Computed values

| Crystal | Space group | Theory | Result |
|---|---|---|---|
| ordered Al0.5In0.5 | P4/mmm, tetragonal | DFT (LDA) | atomic volume 20.4 Å3/atom |
| TiGe | P63/mmc, hexagonal | DFT-r2SCAN | near-Fermi-level density of states (DOS, window half-width ≈ 0.2 eV) 0.346 states/eV per atom; mean Fermi velocity ⟨vF⟩ 4.094 10⁵ m/s |
| YSc2Al3N6 | P3m1, trigonal | DFT-PBEsol | density ρ 4.640 g cm⁻³; mean NN distance 2.146 Å; lattice constant a 3.078 Å; c 15.00 Å; average Al-site bond length (6 nearest neighbors) 2.108 Å |
| IrCo2 | P3m1 | PET-OMat-S (machine-learned potential) | atomic volume 12.4 Å3/atom |